When copper(I) tetrathiophosphate (space group P6<sub>3</sub>mc, #186) is calculated with the study of doping limits (r2SCAN+rVV10, against HSE06's band edges), the p-type doping limit above the valence-band top is -1.25 eV and the n-type doping limit below the conduction-band bottom is 0.49 eV. We ran DFT (r2SCAN) on LiTiO(PO4) (space group Aem2) and found that its density is 3.15 g/cm³, its energy above competing phases is 50 meV/atom and its cohesive energy is 5.77 eV/atom. We ran DFT-PBE on the Cl–Si–CH<sub>2</sub>–Si–F dimer under +1.2% strain and found that its strain and crowding energy is 0.48 eV per dimer and its ionisation energy is 5.26 eV. We ran r2SCAN+rVV10 on RhPdAs (space group Pnma, #62) (spin polarisation off) and found that its formation energy is -0.38 eV/atom. We ran DFT (r2SCAN) on O3-NaScO<sub>2</sub> (space group R-3m, #166) and found that its density is 3.54 g/cm³ and its energy above competing phases is -194 meV/atom. When a Cu3Au-type TiIr<sub>3</sub>(111) slab is calculated with RPBE, the adsorption energy of N by RPBE is -0.67 eV, the adsorption energy of O by RPBE is -0.31 eV and the adsorption energy of N less that of O by RPBE is -0.36 eV. When NbSeS2 (space group P21/m) is calculated with optB86b-vdW, the formation energy is -0.82 eV/atom. When SmPdSb<sub>2</sub> (space group P4/nmm, #129) is calculated with DFT (r2SCAN), the density is 8.54 g/cm³, the energy above competing phases is 40 meV/atom and the states at Fermi level is 0.60 per eV per atom.